Calculated properties

## amorphous InGaZnO4, nearest metal to an H on metal at an O vacancy holding one H (charge +1)
r²SCAN results
remark: such values missed their lab check; a learned potential made the glass; some sites aren't minima in HSE06; some sites include a lasting rearrangement of the glass
mean absolute ⁶⁷Zn quadrupolar coupling constant C_Q over 17 sites where that atom is Zn: 21.5 MHz
min abs(C_Q) of ⁶⁷Zn over 17 sites where the atom is Zn: 7.8 MHz
⁶⁷Zn C_Q magnitude (max of 17 Zn sites): 53.9 MHz
1σ spread in the magnitude of C_Q(⁶⁷Zn) across 17 Zn sites: 9.8 MHz
size of the quadrupole coupling C_Q of ⁶⁷Zn (mean over the 12 sites where it's bonded to 3 O and 1 H): 20.8 MHz
size of the quadrupole coupling C_Q of ⁶⁷Zn (mean over the 4 sites where it's bonded to 4 O and 1 H): 15.7 MHz

## amorphous Ga-Zn oxide (Ga:Zn = 1:1), nearest metal to an H on metal at interstitial H (charge -1)
HSE06 on r2SCAN geometries results
remark: such values missed their lab check; a learned potential made the glass; some sites include a lasting rearrangement of the glass; most sites probably have a lower form
mean absolute ⁶⁷Zn quadrupolar coupling constant C_Q over 6 sites where that atom is Zn: 26.6 MHz
min abs(C_Q) of ⁶⁷Zn over 6 sites where the atom is Zn: 19.8 MHz
⁶⁷Zn C_Q magnitude (max of 6 Zn sites): 33.9 MHz
1σ spread in the magnitude of C_Q(⁶⁷Zn) across 6 Zn sites: 4.8 MHz

## amorphous indium gallium zinc oxide with an atomic ratio of In:Ga:Zn = 1:1:4, nearest metal to an H on metal at an O vacancy holding two H (charge 0)
LAK on r2SCAN geometries results
remark: such values missed their lab check; a learned potential made the glass; some sites include a lasting rearrangement of the glass
mean absolute ⁶⁷Zn quadrupolar coupling constant C_Q over 5 sites where that atom is Zn: 14.3 MHz
min abs(C_Q) of ⁶⁷Zn over 5 sites where the atom is Zn: 9.6 MHz
⁶⁷Zn C_Q magnitude (max of 5 Zn sites): 20.5 MHz
1σ spread in the magnitude of C_Q(⁶⁷Zn) across 5 Zn sites: 4.7 MHz

## a-In-Zn-O (cation ratio In:Zn = 1:1), metal atom (of those within 4 Å) whose 1s level changes most at an O vacancy (charge +2)
LAK on r2SCAN geometries results
remark: such values missed their lab check; a learned potential made the glass; some sites include a lasting rearrangement of the glass
mean absolute ⁶⁷Zn quadrupolar coupling constant C_Q over 9 sites where that atom is Zn: 37.2 MHz
min abs(C_Q) of ⁶⁷Zn over 9 sites where the atom is Zn: 10.3 MHz
⁶⁷Zn C_Q magnitude (max of 9 Zn sites): 55.6 MHz
1σ spread in the magnitude of C_Q(⁶⁷Zn) across 9 Zn sites: 17.8 MHz
size of the quadrupole coupling C_Q of ⁶⁷Zn (mean over the 3 sites where it's bonded to 3 O): 54.7 MHz
size of the quadrupole coupling C_Q of ⁶⁷Zn (mean over the 6 sites where it's bonded to 4 O): 28.5 MHz